Pd₃MgCu₂ (space group P3̄m1) by r2SCAN meta-GGA => ρab (phonon-limited, 300 K) 3.238 micro-ohm cm, ρc (phonon-limited, 300 K) 3.856 micro-ohm cm, electron-phonon coupling constant λ 0.137, electronic mean free path at T = 300 K 27.99 nm
TaZrCGe (space group P-6m2) by r2SCAN meta-GGA => ρab (phonon-limited, 300 K) 40.67 micro-ohm cm, ρc (phonon-limited, 300 K) 88.67 micro-ohm cm, electron-phonon coupling constant λ 0.806, electronic mean free path at T = 300 K 3.263 nm
PtPd (space group P6̄m2) by DFT (PBEsol) => ρab (phonon-limited, 300 K) 14.77 micro-ohm cm, ρc (phonon-limited, 300 K) 29.90 micro-ohm cm, electron-phonon coupling constant λ 0.634, electronic mean free path at T = 300 K 3.561 nm
YRh₂PtB (space group P4/mmm), on the lattice of LaRh2PtB by DFT (PBEsol) (remark: doubtful) => ρab (phonon-limited, 300 K) 13.44 micro-ohm cm, ρc (phonon-limited, 300 K) 32.42 micro-ohm cm, electron-phonon coupling constant λ 0.052, electronic mean free path at T = 300 K 100.4 nm
Ti3WIn2 (space group P4/mmm) by r2SCAN meta-GGA => ρab (phonon-limited, 300 K) 70.97 micro-ohm cm, electron-phonon coupling constant λ 0.455, electronic mean free path at T = 300 K 3.393 nm
Co₂TaSi₂ (space group I4/mmm) by r2SCAN meta-GGA => ρab (phonon-limited, 300 K) 19.16 micro-ohm cm, ρc (phonon-limited, 300 K) 7.716 micro-ohm cm, electron-phonon coupling constant λ 0.228, electronic mean free path at T = 300 K 9.551 nm
HfVInN (space group P3̄m1) by r2SCAN meta-GGA => ρab (phonon-limited, 300 K) 34.10 micro-ohm cm, ρc (phonon-limited, 300 K) 130.0 micro-ohm cm, electron-phonon coupling constant λ 0.439, electronic mean free path at T = 300 K 4.858 nm
titanium arsenide (TiAs) (space group P6₃/mmc), at 2.5 GPa by DFT (PBEsol) => ρab (phonon-limited, 300 K) 28.55 micro-ohm cm, ρc (phonon-limited, 300 K) 33.57 micro-ohm cm, electron-phonon coupling constant λ 0.162, electronic mean free path at T = 300 K 8.641 nm
TiPtAuLi (space group I-4m2), on the lattice of TiPtAuCu by DFT (PBEsol) (remark: doubtful) => ρab (phonon-limited, 300 K) 23.66 micro-ohm cm, ρc (phonon-limited, 300 K) 51.25 micro-ohm cm, electron-phonon coupling constant λ 0.095, electronic mean free path at T = 300 K 17.85 nm
RuNi₃Si₈ (space group Pm3̄m), +2.4% biaxial strain in the (001) plane, other dimensions held by r2SCAN meta-GGA => ρab (phonon-limited, 300 K) 14.03 micro-ohm cm, ρc (phonon-limited, 300 K) 14.95 micro-ohm cm, electron-phonon coupling constant λ 0.266, electronic mean free path at T = 300 K 15.45 nm
Zr₂GaN (space group P6₃/mmc) by r2SCAN meta-GGA => ρab (phonon-limited, 300 K) 27.91 micro-ohm cm, ρc (phonon-limited, 300 K) 33.08 micro-ohm cm, electron-phonon coupling constant λ 0.468, electronic mean free path at T = 300 K 6.507 nm
ScZn2Ga (space group P4/mmm) by r2SCAN meta-GGA => ρab (phonon-limited, 300 K) 16.63 micro-ohm cm, ρc (phonon-limited, 300 K) 15.40 micro-ohm cm, electron-phonon coupling constant λ 0.530, electronic mean free path at T = 300 K 6.238 nm
Lu2ZrN3 (space group P-3m1), on the lattice of Y2ZrN3 by r2SCAN meta-GGA => ρab (phonon-limited, 300 K) 23.98 micro-ohm cm, ρc (phonon-limited, 300 K) 57.16 micro-ohm cm, electron-phonon coupling constant λ 0.481, electronic mean free path at T = 300 K 6.662 nm
anti-NiAs-type niobium nitride by r2SCAN meta-GGA => ρab (phonon-limited, 300 K) 19.55 micro-ohm cm, ρc (phonon-limited, 300 K) 15.38 micro-ohm cm, electron-phonon coupling constant λ 0.183, electronic mean free path at T = 300 K 15.49 nm [measured: NbN (fcc, Fm-3m): resistivity 78 μΩ cm; NbN (phase not stated): resistivity 58 μΩ cm, electron–phonon coupling constant 0.95 (femtosecond pump-probe reflectivity)]
Nb₂SiP (space group P4mm) by r2SCAN meta-GGA => ρab (phonon-limited, 300 K) 24.34 micro-ohm cm, ρc (phonon-limited, 300 K) 120.4 micro-ohm cm, electron-phonon coupling constant λ 0.583, electronic mean free path at T = 300 K 4.590 nm
Mg₂LaZn₃ (space group P6/mmm) by r2SCAN meta-GGA => ρab (phonon-limited, 300 K) 46.82 micro-ohm cm, ρc (phonon-limited, 300 K) 27.94 micro-ohm cm, electron-phonon coupling constant λ 0.617, electronic mean free path at T = 300 K 4.625 nm
Hf3N2 (space group R3m) by r2SCAN meta-GGA => ρab (phonon-limited, 300 K) 90.78 micro-ohm cm, ρc (phonon-limited, 300 K) 65.98 micro-ohm cm, electron-phonon coupling constant λ 0.730, electronic mean free path at T = 300 K 2.720 nm
HfNbCS (space group P6̄m2) by r2SCAN meta-GGA => ρab (phonon-limited, 300 K) 29.06 micro-ohm cm, ρc (phonon-limited, 300 K) 83.84 micro-ohm cm, electron-phonon coupling constant λ 0.713, electronic mean free path at T = 300 K 3.821 nm
LaScNi₂Sn₂ (space group P3̄m1) by r2SCAN meta-GGA => ρab (phonon-limited, 300 K) 27.84 micro-ohm cm, ρc (phonon-limited, 300 K) 33.57 micro-ohm cm, electron-phonon coupling constant λ 0.312, electronic mean free path at T = 300 K 7.077 nm
V₂PdAuS₄ (space group P3̄m1) by DFT (PBEsol) (remark: doubtful) => ρab (phonon-limited, 300 K) 52.88 micro-ohm cm, ρc (phonon-limited, 300 K) 480.1 micro-ohm cm, electron-phonon coupling constant λ 0.249, electronic mean free path at T = 300 K 4.600 nm
SrCuSn₃ (space group I4mm), on the lattice of SrCuGe3 by DFT (PBEsol) => ρab (phonon-limited, 300 K) 9.647 micro-ohm cm, ρc (phonon-limited, 300 K) 43.33 micro-ohm cm, electron-phonon coupling constant λ 0.280, electronic mean free path at T = 300 K 16.85 nm
NbW₅ (space group P3̄m1) by r2SCAN meta-GGA => ρab (phonon-limited, 300 K) 4.217 micro-ohm cm, ρc (phonon-limited, 300 K) 4.394 micro-ohm cm, electron-phonon coupling constant λ 0.202, electronic mean free path at T = 300 K 24.07 nm
VPdS2 (space group P-6m2) by DFT (PBEsol) (remark: doubtful) => ρab (phonon-limited, 300 K) 29.84 micro-ohm cm
hexagonal tantalum diboride by r2SCAN meta-GGA => ρab (phonon-limited, 300 K) 12.08 micro-ohm cm, ρc (phonon-limited, 300 K) 11.90 micro-ohm cm, electron-phonon coupling constant λ 1.130, electronic mean free path at T = 300 K 5.511 nm [measured: resistivity 33 μΩ cm (298 K)]